First-principles data

At the r2SCAN+D3(BJ)-ATM level, Be2CdZnS4 (P3m1) shows a minimum optical phonon frequency ω_min at the Γ point (imaginary modes negative) of 43.18 cm^-1, a direction-averaged optical dielectric constant of 5.277, a n∞ (orientational average) of 2.297 and a Δn (ne − no) of 0.102. According to r2SCAN, Sr₂HfSnO₆ (C2/m) has a minimum optical phonon frequency ω_min at the Γ point (imaginary modes negative) of 66.66 cm^-1, a direction-averaged optical dielectric constant of 3.931 and a n∞ (orientational average) of 1.983. At the HSE12 level, L12 NbRh₃ (biaxially strained by +3% in the (110) plane) shows a minimum optical phonon frequency ω_min at the Γ point (imaginary modes negative) of 102.4 cm^-1. At the PET-OMAD-S (machine-learned potential) level, MgIr2Ga (P4/mmm) (+1.5% biaxial strain in the (100) plane) shows a minimum optical phonon frequency ω_min at the Γ point (imaginary modes negative) of 80.76 cm^-1. According to r2SCAN, cubic Si₃N₄ (+5.4% [001]/[110] shear strain) has a minimum optical phonon frequency ω_min at the Γ point (imaginary modes negative) of 310.5 cm^-1, a direction-averaged optical dielectric constant of 4.928 and a n∞ (orientational average) of 2.220. Measurements on unstrained Si3N4 (amorphous) find an electronic permittivity of 3.8 and a refractive index of 2.05. According to r2SCAN, HgZn₂Te₃ (Imm2) has a minimum optical phonon frequency ω_min at the Γ point (imaginary modes negative) of 30.31 cm^-1, an average lattice thermal conductivity at room temperature of 2.639 W/m-K and an average lattice thermal conductivity of the isotopically pure crystal at room temperature of 2.665 W/m-K. At the r2SCAN level, HfWTi₂C₄ (R3m) (at the lattice parameters of TaWTi₂C₄) shows a minimum optical phonon frequency ω_min at the Γ point (imaginary modes negative) of 94.86 cm^-1. At the MACE-MPA-0 (machine-learned potential) level, YLuInO₂ (I4mm) shows a minimum optical phonon frequency ω_min at the Γ point (imaginary modes negative) of 43.83 cm^-1. At the PBEsol level, KAlGeO4 (I-4) (on the lattice of KAlSiO4) shows a minimum optical phonon frequency ω_min at the Γ point (imaginary modes negative) of 106.6 cm^-1, a direction-averaged optical dielectric constant of 2.615, a n∞ (orientational average) of 1.617 and a Δn (ne − no) of -0.007. According to PBEsol, GaNbO₄ (F4̄3m) has a minimum optical phonon frequency ω_min at the Γ point (imaginary modes negative) of 27.22 cm^-1, a direction-averaged optical dielectric constant of 2.460, a n∞ (orientational average) of 1.568 and a Δn (ne − no) of 0.000. At the PBEsol level, Ga₄N₃P (Pm) (at the lattice parameters of Al₄N₃P) shows a minimum optical phonon frequency ω_min at the Γ point (imaginary modes negative) of 74.02 cm^-1. According to PBEsol, In₄BSb₅ (Imm2) (biaxially strained by +1% in the (001) plane) has a minimum optical phonon frequency ω_min at the Γ point (imaginary modes negative) of 33.58 cm^-1. According to PET-MAD-S 1.6 (machine-learned potential), CaZrHf2O7 (C2) has a minimum optical phonon frequency ω_min at the Γ point (imaginary modes negative) of 33.96 cm^-1. At the r2SCAN+D3(BJ) level, Hf2PtS5Se (P3m1) (+1% uniaxial strain along [1-100]) shows a minimum optical phonon frequency ω_min at the Γ point (imaginary modes negative) of 20.82 cm^-1. According to PBEsol, ZnSbP (I2₁2₁2₁) has a minimum optical phonon frequency ω_min at the Γ point (imaginary modes negative) of 64.52 cm^-1. According to WC, Rb2AlF6 (P-3m1) has a minimum optical phonon frequency ω_min at the Γ point (imaginary modes negative) of 43.22 cm^-1. According to SevenNet-l3i5 (machine-learned potential), ScTiZr₆Cu₄ (I4mm) (biaxially strained by +1.2% in the (001) plane) has a minimum optical phonon frequency ω_min at the Γ point (imaginary modes negative) of 50.17 cm^-1. According to r2SCAN, MgTiCuZn (F4̄3m) (biaxially strained by +3% in the (110) plane) has a minimum optical phonon frequency ω_min at the Γ point (imaginary modes negative) of 97.08 cm^-1. According to r2SCAN, In3Al2As5 (R3m) (+1.5% uniaxial strain along [0001]) has a minimum optical phonon frequency ω_min at the Γ point (imaginary modes negative) of 35.61 cm^-1. At the PBEsol level, Mg₆GeO₈ (Fm3̄m) (under 6 GPa pressure) shows a minimum optical phonon frequency ω_min at the Γ point (imaginary modes negative) of 219.7 cm^-1, an average lattice thermal conductivity at room temperature of 19.44 W/m-K and an average lattice thermal conductivity of the isotopically pure crystal at room temperature of 20.16 W/m-K. According to PBEsol, SrTaN₂ (R3̄m) has a minimum optical phonon frequency ω_min at the Γ point (imaginary modes negative) of 110.5 cm^-1. At the r2SCAN+D3(BJ) level, hexagonal Sb₂Te (-1.6% axial strain in the [11̄00] direction) shows a minimum optical phonon frequency ω_min at the Γ point (imaginary modes negative) of 23.85 cm^-1. According to PBEsol, TaRhPt₂ (P4/mmm) has a minimum optical phonon frequency ω_min at the Γ point (imaginary modes negative) of 96.48 cm^-1, a phonon resistivity ρph perpendicular to c at room temperature of 14.10 μΩ-cm, a ρc (phonon-limited, 300 K) of 9.577 μΩ-cm, a total EPC strength λ of 0.104 and a mean free path of electrons at room temperature of 52.76 nm. At the PET-MAD-S 1.6 (machine-learned potential) level, 4H-Ge (P6₃/mmc) (biaxially strained by +3.6% in the (112̄0) plane) shows a minimum optical phonon frequency ω_min at the Γ point (imaginary modes negative) of 50.44 cm^-1.